DFT results

ScPSe<sub>2</sub>S<sub>2</sub> [P-1, No. 2] / r²SCAN+rVV10 / rms displacement at 298 K (Se, a) 0.114 Å / rms displacement at 298 K (Se, b) 0.131 Å / rms displacement at 298 K (Se, c) 0.127 Å / rms displacement at 298 K (S, a) 0.106 Å / rms displacement at 298 K (S, b) 0.112 Å / rms displacement at 298 K (S, c) 0.151 Å